{"compound": "tetragonal ZrO2", "system": "interstitial Fe atom", "method": "r2SCAN with HSE06 band edges", "remark": "a lower state may be missing; less sure for a partly filled d or f shell; an unsure finite-size correction; the host's gap may be too narrow", "(6+/4+) charge transition level above the VBM [eV]": 1.65, "(6+/4+) charge transition level below the CBM [eV]": 4.05}
{"compound": "low quartz (SiO2)", "system": "interstitial N atom, spin state with total moment 1 μB for defect charge -2 and 0 μB for defect charge -3, metastable form of the defect at charge -2", "method": "r2SCAN", "remark": "one charge is never the lowest (negative U); an unsure charge correction; this method missed its lab check", "(2-/3-) charge transition level above the VBM [eV]": 4.60, "(2-/3-) charge transition level below the CBM [eV]": 2.01}
{"compound": "substitutional Ti on the W site next to S vacancy in freestanding 2H-WS2 monolayer", "method": "HSE06", "remark": "depends on the cell's size; such values missed their lab check", "(+/0) charge transition level above the VBM [eV]": -0.10, "(+/0) charge transition level below the CBM [eV]": 2.46, "vacuum-aligned ε(+1/0) [eV]": -6.21}
{"compound": "In adsorbed on free-standing monolayer 1T-HfS2", "method": "HSE06", "remark": "a shallow level, mostly set by the cell's size; depends on the cell's size; such values missed their lab check", "(+/0) charge transition level above the VBM [eV]": 1.90, "(+/0) charge transition level below the CBM [eV]": 0.28, "vacuum-aligned ε(+1/0) [eV]": -5.16}